Simulation summary

According to PBE0-D3(BJ)/SMD//B3LYP-D4, the reaction of H3PO4 with Ge(OGeH3)2(OH)–OGeH3 (model compound for GeO2) that cleaves the Ge–O linkage in aqueous solution (3 further explicit waters, etchant at 1 mol/L, associative path) (remark: this method missed its lab check) has a largest free energy barrier at 25 °C measured from the reactants or any preceding minimum of 38.8 kJ mol⁻¹ and a log10 of the pseudo-first-order Eyring rate constant per bond in s⁻¹ at 25 °C and 1 mol/L etchant of 6.0. At the PBE0-D3(BJ)/SMD//B3LYP-D4 level, the cleavage of the Si-C bond of SiF3-CH2Cl by water in aqueous solution, with SiF3-CH2Cl as a cluster model of a low-k film as made or after a plasma (3 further explicit waters, in pure water, associative path) (remark: this method missed its lab check) shows a largest free energy barrier at 25 °C measured from the reactants or any preceding minimum of 134.6 kJ mol⁻¹ and a log10 of the Eyring rate constant per bond (s⁻¹) in pure water at 25 °C of -10.8. According to r2SCAN-D4/SMD//B3LYP-D4, the aqueous oxidation of the Si-Si bond of Si(SiH3)3-SiH3 (a silicon cluster model) by H2O2 with F⁻ (3 further explicit waters, etchant at 1 mol/L, its parts already together, an alternative to the lowest path found, multistep oxidation) (remark: this method missed its lab check) has a largest free energy barrier at 25 °C measured from the reactants or any preceding minimum of 64.4 kJ mol⁻¹. At the r2SCAN-D4/SMD//B3LYP-D4 level, aqueous-phase oxidative attack of H2SO5 on the Ge–Ge bond of a Ge(GeH3)(OH)2-GeH3 cluster representing germanium (3 further explicit waters, etchant at 1 mol/L, its parts already together, multistep oxidation) (remark: this method missed its lab check; ωB97M-V's barriers for Ge and SiGe are far above those from measured etch rates) shows a largest free energy barrier at 25 °C measured from the reactants or any preceding minimum of 59.5 kJ mol⁻¹ and a base-10 logarithm of the per-bond Eyring rate in s⁻¹ at 25 °C and a pre-associated etchant concentration of 1 mol L⁻¹ of 2.4. At the ωB97M-V/C-PCM//B3LYP-D4 level, the oxidation of the Si–Ge bond in the SiGe cluster model Si(OH)F2-GeH3 by HO2⁻ in water (3 further explicit waters, etchant at 1 mol/L, multistep oxidation) (remark: this method missed its lab check; another of the molecules may react from a side branch more easily; rough, as its top isn't a saddle; ωB97M-V's barriers for Ge and SiGe are far above those from measured etch rates) shows a largest free energy barrier at 25 °C measured from the reactants or any preceding minimum of 51.2 kJ mol⁻¹ and a log10 of the pseudo-first-order Eyring rate constant per bond in s⁻¹ at 25 °C and 1 mol/L etchant of 3.8. At the r2SCAN-D4/SMD//B3LYP-D4 level, aqueous HF2⁻ cleaving the Si-Si bond of Si(OH)3-SiH2PH2 (phosphorus-doped Si, cluster model) (3 further explicit waters, etchant at 1 mol/L, associative path) (remark: this method missed its lab check) shows a largest free energy barrier at 25 °C measured from the reactants or any preceding minimum of 51.2 kJ mol⁻¹ and a log10 of the pseudo-first-order Eyring rate constant per bond in s⁻¹ at 25 °C and 1 mol/L etchant of 3.8. At the LC-ωPBE-D3(BJ)/SMD//B3LYP-D4 level, the aqueous Si-O bond cleavage by F⁻ in the silylated oxide or low-k film cluster model SiH(CH3)2-OSiH3 (3 further explicit waters, etchant at 1 mol/L, associative path) (remark: this method missed its lab check) shows a largest free energy barrier at 25 °C measured from the reactants or any preceding minimum of 78.6 kJ mol⁻¹ and a log10 of the pseudo-first-order Eyring rate constant per bond in s⁻¹ at 25 °C and 1 mol/L etchant of -1.0. At the ωB97M-V/C-PCM//B3LYP-D4 level, the reaction of HF with Ti(OH)3–OTi(OH)3 (model compound for TiO2) that cleaves the Ti–O linkage in aqueous solution (1 further explicit water, etchant at 1 mol/L, a path on which the metal first binds the new group) (remark: this method missed its lab check; the metal has fewer neighbors than in many solids, so may react far more easily than its film; the metal may hold too few waters; ωB97M-V's barriers on metals are below measured ones; forms with a further bridge, which can be much lower, were left out) shows a largest free energy barrier at 25 °C measured from the reactants or any preceding minimum of 73.0 kJ mol⁻¹ and a log10 of the pseudo-first-order Eyring rate constant per bond in s⁻¹ at 25 °C and 1 mol/L etchant of 0.0.